First-principles data

According to DFT-r2SCAN, Fe₃RhAl₄ (P4/mmm, No. 123) has a formation energy from the elements of -0.4 eV/atom.
At the DFT-r2SCAN level, HfRu₂RhB (P4/mmm, No. 123) shows a formation energy from the elements of -0.6 eV/atom.
According to DFT-r2SCAN, Co5MnSe8 (F-43m) has a formation energy from the elements of -0.4 eV/atom.
At the DFT-r2SCAN level, Na₂Se₂O₇ (P-1, No. 2) shows a formation energy from the elements of -1.2 eV/atom. Measurements on Na2Se2O7 (phase not stated) find a formation enthalpy of -1327.1 kJ/mol (single crystal, 298.15 K, from reaction with lead nitrate solution, solution calorimetry).
According to DFT-r2SCAN, UO3 (I41/amd) has a formation energy from the elements of -3.2 eV/atom. Measurements on UO3 (phase not stated) find a formation enthalpy of -302 kcal/mol (298 K).
According to DFT-r2SCAN, Co₄In (I4/m, No. 87) has a formation energy from the elements of 0.2 eV/atom.
According to DFT-r2SCAN, Sr₂NbN₃ (C2/c, No. 15) has a formation energy from the elements of -1.2 eV/atom.
According to DFT-r2SCAN, Nb₂Ni₃Pt₄ (C2/m, No. 12) has a formation energy from the elements of -0.5 eV/atom.
According to r2SCAN+U, CaMg₁₄NiO₁₆ (P4/mmm, No. 123) has a formation energy from the elements of -2.9 eV/atom.
At the DFT-r2SCAN level, Sc₂Se (P6₃/mmc, No. 194) shows a formation energy from the elements of -1.2 eV/atom.
According to r2SCAN+rVV10, Ru(NH3)4(HSO3)2 (P21/c) has a formation energy from the elements of -0.8 eV/atom.
At the DFT-r2SCAN level, Sc4Cu2AuZn (R-3m) shows a formation energy from the elements of -0.5 eV/atom.
According to r2SCAN+rVV10, Sr₆RhSb₂ (P-62m, No. 189) has a formation energy from the elements of -0.7 eV/atom.
At the DFT-r2SCAN level, Cs₃NaBe₂F₈ (P-3m1, No. 164) shows a formation energy from the elements of -3.3 eV/atom.
According to r2SCAN+rVV10, C11H18INO (P-1) has a formation energy from the elements of -0.2 eV/atom.
According to r2SCAN+rVV10, La₃HfSb₅ (P6₃/mcm, No. 193) has a formation energy from the elements of -1.2 eV/atom.